zinc-blende ZnS (F-43m) by PBE0@PBE -> calculated lowest direct bandgap 4.139 eV; vs lab value: band gap 3.68 eV (zinc blende, direct, bulk)
CdHgTe2 (R3m), +4.5% uniaxial strain along [0001] by PET-OMat-S (machine-learned potential) -> E_strained − E_unstrained 11.06 meV atom⁻¹, uniaxial stress (+ tensile, − compressive) 2.172 GPa